When the ligand redistribution HfCl4(g) + AlI3(g) → HfCl3I(g) + AlClI2(g) is calculated with collision-limit rate theory on r2SCAN-D4//ωB97X-D3(BJ) (remark: not checked against measurements; no saddle was found, and the real rate may be far lower), the log10 of an upper limit on the rate constant (cm³ molecule⁻¹ s⁻¹) at 100 °C in the high-pressure limit is -10.0, the log10 of an upper limit on the rate constant (cm³ molecule⁻¹ s⁻¹) at 200 °C in the high-pressure limit is -9.9, the log10 of an upper limit on the rate constant (cm³ molecule⁻¹ s⁻¹) at 300 °C in the high-pressure limit is -9.8 and the log10 of an upper limit on the rate constant (cm³ molecule⁻¹ s⁻¹) at 400 °C in the high-pressure limit is -9.8. When the gas-phase ligand exchange Al(CH3)2Cl + AlH3 → AlH(CH3)2 + AlH2Cl is calculated with collision-limit rate theory on r2SCAN-D4//ωB97X-D3(BJ) (remark: not checked against measurements; no saddle was found, and the real rate may be far lower; the pair may be trapped as a complex), the log10 of an upper limit on the rate constant (cm³ molecule⁻¹ s⁻¹) at 100 °C in the high-pressure limit is -10.0, the log10 of an upper limit on the rate constant (cm³ molecule⁻¹ s⁻¹) at 200 °C in the high-pressure limit is -9.8, the log10 of an upper limit on the rate constant (cm³ molecule⁻¹ s⁻¹) at 300 °C in the high-pressure limit is -9.6 and the log10 of an upper limit on the rate constant (cm³ molecule⁻¹ s⁻¹) at 400 °C in the high-pressure limit is -9.5. When the ligand redistribution NbCl5(g) + AlI3(g) → NbCl4I(g) + AlClI2(g) is calculated with collision-limit rate theory on r2SCAN-D4//ωB97X-D3(BJ) (remark: not checked against measurements; no saddle was found, and the real rate may be far lower), the log10 of an upper limit on the rate constant (cm³ molecule⁻¹ s⁻¹) at 100 °C in the high-pressure limit is -9.8, the log10 of an upper limit on the rate constant (cm³ molecule⁻¹ s⁻¹) at 200 °C in the high-pressure limit is -9.7, the log10 of an upper limit on the rate constant (cm³ molecule⁻¹ s⁻¹) at 300 °C in the high-pressure limit is -9.7 and the log10 of an upper limit on the rate constant (cm³ molecule⁻¹ s⁻¹) at 400 °C in the high-pressure limit is -9.7. We ran collision theory for hard spheres 5 Å across on AlH(CH3)2 + SiH2 → Al(SiH3)(CH3)2 (insertion, gas phase) (remark: not checked against measurements; no saddle was found, and the real rate may be far lower; may be far slower at low pressure) and found that its log10 of an upper limit on the rate constant (cm³ molecule⁻¹ s⁻¹) at 100 °C in the high-pressure limit is -9.3, its log10 of an upper limit on the rate constant (cm³ molecule⁻¹ s⁻¹) at 200 °C in the high-pressure limit is -9.3, its log10 of an upper limit on the rate constant (cm³ molecule⁻¹ s⁻¹) at 300 °C in the high-pressure limit is -9.2 and its log10 of an upper limit on the rate constant (cm³ molecule⁻¹ s⁻¹) at 400 °C in the high-pressure limit is -9.2. When the gas-phase ligand exchange ScCl3 + Si2H6 → ScHCl2 + SiH3SiH2Cl is calculated with collision-limit rate theory on CCSD(T)//ωB97X-D3(BJ) (remark: not checked against measurements; no saddle was found, and the real rate may be far lower), the log10 of an upper limit on the rate constant (cm³ molecule⁻¹ s⁻¹) at 100 °C in the high-pressure limit is -27.8, the log10 of an upper limit on the rate constant (cm³ molecule⁻¹ s⁻¹) at 200 °C in the high-pressure limit is -23.5, the log10 of an upper limit on the rate constant (cm³ molecule⁻¹ s⁻¹) at 300 °C in the high-pressure limit is -20.8 and the log10 of an upper limit on the rate constant (cm³ molecule⁻¹ s⁻¹) at 400 °C in the high-pressure limit is -18.8. We ran collision-limit rate theory on PBE0-D3(BJ)//ωB97X-D3(BJ) on the ligand redistribution ScBr3(g) + AlI3(g) → ScBr2I(g) + AlBrI2(g) (remark: not checked against measurements; no saddle was found, and the real rate may be far lower; the pair may be trapped as a complex) and found that its log10 of an upper limit on the rate constant (cm³ molecule⁻¹ s⁻¹) at 100 °C in the high-pressure limit is -9.9, its log10 of an upper limit on the rate constant (cm³ molecule⁻¹ s⁻¹) at 200 °C in the high-pressure limit is -9.8, its log10 of an upper limit on the rate constant (cm³ molecule⁻¹ s⁻¹) at 300 °C in the high-pressure limit is -9.8 and its log10 of an upper limit on the rate constant (cm³ molecule⁻¹ s⁻¹) at 400 °C in the high-pressure limit is -9.7. When the gas-phase oxidative addition Ru(PhEt) + HI → RuH(PhEt)I (PhEt: ethylbenzene) is calculated with collision theory for hard spheres 5 Å across (remark: not checked against measurements; no saddle was found, and the real rate may be far lower; needs a change of spin, so may be far slower; may be far slower at low pressure), the log10 of the upper-bound rate coefficient in cm³/(molecule·s) at the high-pressure limit (HPL) for the singlet route at 100 °C is -9.6, the log10 of the upper-bound rate coefficient in cm³/(molecule·s) at the high-pressure limit (HPL) for the singlet route at 200 °C is -9.6, the log10 of the upper-bound rate coefficient in cm³/(molecule·s) at the high-pressure limit (HPL) for the singlet route at 300 °C is -9.5 and the log10 of the upper-bound rate coefficient in cm³/(molecule·s) at the high-pressure limit (HPL) for the singlet route at 400 °C is -9.5. We ran collision-limit rate theory on ωB97M-V//ωB97X-D3(BJ) on the gas-phase ligand exchange CuI + SiH3N(CH3)2 → Cu(N(CH3)2) + SiH3I (remark: not checked against measurements; no saddle was found, and the real rate may be far lower; the pair may be trapped as a complex) and found that its log10 of an upper limit on the rate constant (cm³ molecule⁻¹ s⁻¹) at 100 °C in the high-pressure limit is -32.7, its log10 of an upper limit on the rate constant (cm³ molecule⁻¹ s⁻¹) at 200 °C in the high-pressure limit is -27.7, its log10 of an upper limit on the rate constant (cm³ molecule⁻¹ s⁻¹) at 300 °C in the high-pressure limit is -24.4 and its log10 of an upper limit on the rate constant (cm³ molecule⁻¹ s⁻¹) at 400 °C in the high-pressure limit is -22.1.